When SnGeO4 in Cmmm is calculated with r²SCAN+rVV10, the formation energy is -1.9 eV/atom.